At the r2SCAN meta-GGA level, a Zn atom (bonded to 3 O; to 4 O without the defect; 2.14 Å from the defect) at an O vacancy with two H 3.4 and 5.8 Å away (charge +2; as one H on metal and a hydroxyl; the missing O was bonded to 2 Ga and 1 Zn; the metals nearest to the vacant site are Ga at 1.7 Å, Ga at 2.0 Å, Zn at 2.2 Å, Ga at 3.3 Å and Zn at 3.4 Å) in amorphous Ga-Zn oxide (Ga:Zn = 2:1) (remark: not checked against measurements; a learned potential made the glass; includes a lasting rearrangement of the glass; without the cell's charged background, about 0.2 eV higher per unit of positive charge; with the core hole its sign may differ) shows an initial-state Zn 1s core-level shift (CLS) from the mean Zn binding energy in the defect-free film of 1.04 eV and an initial-state Zn 1s core-level binding energy shift relative to the same atom in the defect-free structure of 0.79 eV. According to ωB97M-V//r2SCAN+rVV10, the ligand transfer F* + HI → I* + HF, which hands I to a top Hf atom (originally bonded to 5 F and 1 O) on amorphous HfO2 with 6.7×10¹⁴ F atoms/cm² (lateral cell area of 1.19 nm²) (remark: r2SCAN+rVV10 missed its lab check on barriers; a more strongly bound state lies off this path; one patch of a glass that a learned potential made; the barrier may be largely the molecule's release from another site; the products lie above the transition state; the saddle covers only part of the step; the surface is metastable, as it has a lower form) has an effective activation energy E_a,eff (largest uphill climb from any state to a later one, desorption included) of 0.85 eV. At the r2SCAN+rVV10 level, the band of the symmetric C-H stretch of CH3 bonded to Si (3 modes per cell) at the reacting site before the step O-SiMe3* + InMe3 → O-InMe2* + SiMe4 (earlier: SiMe3(NMe2) binds at O-H and loses NMe2 as HNMe2) on (101) surface of α-cristobalite SiO2 with 4.9 Q³ silanols/nm² (lateral cell size 1.6 nm²) (remark: not checked against measurements) shows an I_IR per cell (E ⊥ surface) of 2.2 km/mol. According to rev-vdW-DF2, the HCOO adsorbate on Rh(111) precovered with ethylcyclopentadienyl at an areal density of 1.9 nm⁻² (simulation cell of 1.57 nm² in the surface plane) has a d(O_ads–Rh_surf), shortest of 2.13 Å, an O–C bond length in the adsorbate of 1.26 Å and a C–H bond length in the adsorbate of 1.11 Å. According to HSE06 (relaxed in HSE06), interstitial O in non-crystalline In-Zn oxide of metal ratio In:Zn = 1:3 (site where the defect resides as a peroxide in charge state 0, first O coordinated by Zn (1.98, 2.04, 2.42 Å), second O by Zn (1.98, 2.04 Å), Fermi level at the conduction band minimum, relative to ½O2) (remark: a learned potential made the glass; not checked against measurements, and a related check on crystals missed; one site in one model; includes a lasting rearrangement of the glass) has a ΔE_f (charge -1) of 0.59 eV and a ΔE_f (charge -2) of -0.46 eV. At the r2SCAN meta-GGA level, polar orthorhombic (Pca21) Hf0.5Zr0.5O2 with Sr on 3.12% of the cation sites and compensating vacancies on 1.56% of the O sites ((001) film at -1% biaxial strain, one quasi-random Zr16Hf15SrO63 cell, uniform polarization reversal through the tetragonal structure) (remark: not checked against measurements) shows a polarization reversal barrier of 63.3 meV per formula unit, an E_reversed − E_initial (dopants fixed in place) of 31.1 meV per formula unit and a half the switched polarization along c of 49.9 μC/cm2. According to r2SCAN meta-GGA, an O atom (bonded to 1 In, 1 Ga and 2 Zn; 3.41 Å from the defect) at an O vacancy (charge 0; the missing O was bonded to 2 In and 1 Zn; nearest metals In at 1.9 Å, Zn at 2.3 Å, Zn at 2.6 Å, In at 2.7 Å and Zn at 3.2 Å) in amorphous InGaZnO_x (In/Ga/Zn molar ratio 2/1/2) (remark: not checked against measurements; a learned potential made the glass; it may ionize in a larger cell; with the core hole its sign may differ) has an initial-state O 1s core-level shift (CLS) from the mean O binding energy in the defect-free film of 0.15 eV and an initial-state O 1s core-level binding energy shift relative to the same atom in the defect-free structure of -0.26 eV. At the HSE06 hybrid DFT level, a Sc dopant on a Hf site next to H at an interstitial site in ordered Hf0.5Zr0.5O2 (space group Pc, no. 7) (spin state with total moment 0 μB for defect charge 0 and 1 μB for defect charge -1) (remark: one charge is never the lowest (negative U)) shows a configuration-coordinate difference ΔQ between the q = 0 and q = -1 equilibrium geometries of 1.89 amu^½ Å and a maximum displacement of any atom between the q = 0 and q = -1 geometries of 0.35 Å. According to r2SCAN meta-GGA, an O atom (of a hydroxyl; neighbours In at 2.24 Å (which has 6 O), In at 2.28 Å (5 O), In at 2.33 Å (6 O); H at 1.004 Å; 1.0 Å from the defect) at interstitial H (charge +1; as a hydroxyl; nearest metals In at 2.6 Å, In at 2.6 Å, In at 2.6 Å, In at 2.8 Å and In at 3.2 Å) in amorphous In-Ga-O with In:Ga = 3:1 (remark: such values missed their lab check; a learned potential made the glass; includes a lasting rearrangement of the glass) has a ¹⁷O quadrupole coupling C_Q (eQV_zz/h) of -3.73 MHz and a quadrupolar asymmetry parameter η_Q of 0.52. According to DD-PBE0 on HSE06 geometries, a Zn dopant on an Al site next to a Zn dopant on an Al site in alpha-aluminum(III) oxide (space group R-3c, no. 167) (charge -1, spin 1/2, about C1 symmetry, nucleus: O with 3 Al at 1.82 to 1.95 Å and 1 Zn at 2.15 Å, 2.78 Å from the atom with the most spin) (remark: HSE06, which gave the structure, may spread the hole too far; the sign means little, as η is near 1) has a nuclear quadrupole coupling constant of ¹⁷O of 1.39 MHz. At the DD-r2SCAN level, a substitutional Bi dopant next to a substitutional C dopant in germanium (most stable geometry for each charge state) shows a lowest diagonal component of the elastic dipole tensor in its principal axes, for charge state -1 and a Fermi level at the valence band edge (positive if it swells the crystal) of -6.5 eV, an intermediate principal value of the elastic dipole tensor (positive = expansive) for charge state -1, Fermi level at the VBM of -6.5 eV and a highest principal component of the elastic dipole tensor, P_max (charge state -1, Fermi level at the valence band maximum, positive for expansion of the host) of 8.2 eV. At the optB88-vdW//rev-vdW-DF2 level, the reaction Mo((CH3)3CN)2(N(CH3)2)2* → Mo((CH3)3CN)2(N(CH3)2)* + N(CH3)2* on Mo(321) precovered with 5.4 CH3 per nm² (1.67 nm² cell) (remark: the same calculation in rev-vdW-DF2 missed its lab check on clean surfaces' barriers; the barrier may be far too high, as the path may not begin at the reactant's lowest pose; the saddle has no imaginary mode on a rigid slab; the layer rearranges into a higher form than its reference, and a lower one may exist; the search may have missed a lower arrangement of the layer) shows a saddle-point energy with respect to the gaseous reactant of -0.96 eV and a transition-state energy relative to that on the clean surface, both referenced to the gas phase of 3.42 eV. At the r2SCAN meta-GGA level, a C dopant on a B site next to a vacancy on the B sublattice in boron nitride (space group F-43m, no. 216) (charge -2, Cs symmetry, atom: the defect's C, with 4 N as neighbours) shows a largest principal self-force constant with all other atoms frozen of 47.7 eV/Å², an on-site force constant along the intermediate principal axis (all other atoms fixed) of 37.0 eV/Å² and a lowest eigenvalue of the single-atom Hessian (all other atoms frozen) of 28.5 eV/Å². At the HISS level, a Zr interstitial in monoclinic zirconium(IV) oxide (spin state with total moment 0 μB for defect charge +4 and 1 μB for defect charge +3) (remark: an unsure charge correction; the host also self-traps holes; such values missed their lab check) shows an emission FWHM at 0 K for hole capture in charge state +3 of 0.54 eV. At the PBEsol on HSE06 geometries level, Bi on Si's site next to a vacancy of Si in diamond cubic Si (space group Fd-3m) (charge -1, spin 1, about C3v symmetry, nucleus: Bi with 3 Si at 2.71 Å, part of the defect, 3.27 Å from the atom with the most spin) shows a Voronoi atomic spin population ρ of 0.027 electrons. At the ωB97M(2) with measured sublimation enthalpies level, the reaction IrCp(CO)2(g) → Ir(s) + 5/2 C2H2(g) + 2 CO(g) (remark: the same calculation in ωB97M-V missed its lab check) shows a change in enthalpy on reaction, ΔH, at 298 K of 6.24 eV. At the r2SCAN ΔSCF on r2SCAN+rVV10 geometries level, a C atom (bonded to 3 H and C; C-C 1.51 Å) of intact adsorbed (3-aminopropyl)triethoxysilane on bare Ru(0001) (coverage 0.63 per nm²) (remark: its lab check passed, but had no case like this; a charge-transfer final state, so the main line may lie higher) shows a C 1s core-level binding energy relative to E_F (calibrated against one experimental peak) of 286.67 eV. At the PBE0-D3(BJ)/SMD//B3LYP-D4 with 12 explicit outer waters level, the solution-phase equilibrium C2H8N2 + [Zn(C2H8N2)2(H2O)2]²⁺ ⇌ [Zn(C2H8N2)3]²⁺ + 2 H2O (solvent: water) (ligand, in any protonation state: ethylenediamine) (remark: the same calculation in ωB97M-V/SMD missed its lab check; the method's mean absolute error on like measurements is 3.3 log units; a structure keeps a stray imaginary mode) shows a log10 of the complex formation constant at 25 °C of 3.7. At the r2SCAN+rVV10 with HSE06 band edges level, K on Bi's site in rhombohedral Bi2Te3 (space group R-3m) (remark: spin-orbit coupling matters here, and is left out; this method missed its lab check) shows a transition level (0/2-) above E_v of 0.04 eV and a transition level (0/2-) below E_c of 0.80 eV. According to G₀W₀@r2SCAN + r2SCAN+rVV10 relaxation energies, a W dopant on an As site in monoclinic diarsenic triselenide (space group P2_1/c, no. 14) (site 4e (3 × Se, mean bond length 2.43 Å)) (remark: a lower state may be missing; spin-orbit coupling matters here, and is left out; less sure for a partly filled d or f shell; a charge may not be stable; not converged with the cell's size; not checked against measurements) has a triple donor level (3+/2+) above E_v of 0.11 eV. According to r2SCAN meta-GGA, bulk AlN (P63mc) in which oxygen occupies 2.78% of the nitrogen positions (impurity density 1.3×10²¹ cm⁻³) (non-SOC calculation, ordered array of neutral impurities, host at its undoped r2SCAN lattice constants) (remark: not checked against measurements) has a VBM shift upon doping, with host-core alignment of -0.059 eV, a retained spectral weight at the valence band maximum (VBM) of 97 %, an O share of the VB edge of 0.4 %, an E_C(doped) − E_C(undoped) with the host cores aligned of -0.278 eV, a spectral weight retained by the conduction band edge of 90 % and an oxygen character of the conduction band edge of 5.2 %. According to HISS, a Mg dopant on a Sc site in cubic scandium sesquioxide (6-fold O-coordinated Sc site, mean distance 2.12 Å, total magnetic moment 1 μB for q = 0 and 0 μB for q = -1, metastable configuration for q = -1) (remark: the same atoms are lower as another defect) has a configuration-coordinate difference ΔQ between the q = 0 and q = -1 equilibrium geometries of 2.29 amu^½ Å and a maximum displacement of any atom between the q = 0 and q = -1 geometries of 0.23 Å.